Calculated properties

compound & symmetry & theory & result \\
\hline
Be3O5Rb4 & C2/c & DFT (r2SCAN) & shortest Be–O bond length 1.52 Å; shortest Rb–O bond length 2.72 Å \\
NpO6Sr2Y & P2_1/c & r²SCAN+U & shortest Np–O bond length 2.14 Å; shortest Y–O bond length 2.26 Å; shortest Sr–O bond length 2.49 Å \\
C6H4I2N2O2 & P2_1/c & r²SCAN+rVV10 & shortest H–N bond length 1.01 Å; shortest C–H bond length 1.08 Å; shortest O–N bond length 1.22 Å; shortest C–N bond length 1.37 Å; minimum C–C interatomic distance 1.38 Å; shortest C–I bond length 2.09 Å \\
Ba2Al2Bi3 & C2/m & r²SCAN+rVV10 & shortest Al–Bi bond length 2.72 Å; shortest Ba–Bi bond length 3.47 Å \\
LaAu6Ga4 & P-6m2 & DFT (r2SCAN) & shortest Au–Ga bond length 2.55 Å; shortest La–Au bond length 3.33 Å \\
AgBiLaSb & P4/nmm & r²SCAN+rVV10 & shortest Ag–Sb bond length 2.88 Å; minimum Bi–Bi interatomic distance 3.16 Å; shortest La–Sb bond length 3.30 Å \\
Ba12Sr6Mg & R-3 & DFT (r2SCAN) & shortest Sr–Mg bond length 4.00 Å; shortest Ba–Mg bond length 4.22 Å; minimum Ba–Ba interatomic distance 4.26 Å \\
GeNbS3 & Pnma & r²SCAN+rVV10 & shortest Ge–S bond length 2.37 Å; shortest Nb–S bond length 2.43 Å \\
NdPt3B & P4mm & DFT (r2SCAN) & shortest Pt–B bond length 2.09 Å; shortest Nd–Pt bond length 2.90 Å \\
Ba2O4Po & I4/mmm & DFT (r2SCAN) & shortest Po–O bond length 2.20 Å; shortest Ba–O bond length 2.51 Å \\
CrLi4O6Pb & C2 & DFT (r2SCAN) & shortest Cr–O bond length 1.84 Å; shortest Li–O bond length 1.96 Å; shortest Pb–O bond length 2.14 Å \\
Co2FeTa & P4/mmm & DFT (r2SCAN) & shortest Fe–Co bond length 2.56 Å; shortest Ta–Co bond length 2.56 Å \\
C17H18N2O2 & P-1 & r²SCAN+rVV10 & shortest C–H bond length 1.08 Å; shortest C–O bond length 1.23 Å; shortest C–N bond length 1.35 Å; minimum C–C interatomic distance 1.36 Å \\
MnZnZr2 & P4/mmm & DFT (r2SCAN) & shortest Zr–Mn bond length 2.90 Å; shortest Zr–Zn bond length 2.90 Å \\
AsAu3Mg4 & R-3m & DFT (r2SCAN) & shortest Mg–Au bond length 2.75 Å; shortest Mg–As bond length 2.86 Å \\
Al2Ga2Sn & P4/mbm & DFT (r2SCAN) & shortest Ga–Al bond length 2.77 Å; minimum Sn–Sn interatomic distance 2.95 Å \\